r²SCAN gives ZnMgSiO4 (C2/m) (remark: doubtful) an orientationally averaged effective hole mass (harmonic average) of 3.321 m_e.
PBEsol gives ordered Zn0.75Hg0.25Se (Pm) (biaxially strained by -0.5% in the (010) plane) an orientationally averaged effective hole mass (harmonic average) of 0.143 m_e, a strain-induced change in total energy of 0.424 meV/atom and a ⟨σ_∥⟩ (tension positive) of -0.513 GPa.